DFT results

At the HSE06 level, Hf incorporated on the Zr sublattice adjacent to N incorporated on the O sublattice in monoclinic O2Zr (charge 0, spin 1/2, on the O site with 3 Zr at a mean 2.09 Å, about C1 symmetry, nucleus: Zr with 6 O at 2.04 to 2.27 Å and 1 N at 2.20 Å, 2.2 Å from the atom with the most spin) (remark: this charge is never the stable one; the isotropic part lacks core polarization) shows an axial ⁹¹Zr hyperfine coupling b (A∥ = a + 2b) of 0.56 MHz.